Simulation summary

With RPBE//r2SCAN+rVV10, we obtain for the reaction C3H8(g) → CH(CH3)2* + H* (dissociative adsorption; CH(CH3)2 goes to the Al adatom and H to the N rest atom) at an adatom and the nearest rest atom (bare Al and bare N) on clean AlN(000-1) with a 2×2 Al-adatom reconstruction (surface cell area 1.00 nm²) (remark: r2SCAN+rVV10 missed its lab check on barriers) an activation energy from the adsorbed state of 1.25 eV, a relative energy of the transition state (zero = separated reactants) of 1.24 eV and an activation energy for the back reaction of 2.98 eV.